Crystal; System; Functional; Remark; Stable charge with the Fermi level at the VBM of amorphous Y2O3 [e]; Stable charge with the Fermi level at the CBM of amorphous Y2O3 [e]
a-Y2O3/a-SiO2 interface with a nearby oxygen vacancy; 1.7 Å into the amorphous Y2O3 from interface 1, at a site bonded to 4 Y; HSE06 hybrid DFT; "one site in one model; shallow levels aren't counted; a lower structure may be missing"; 2; 0.00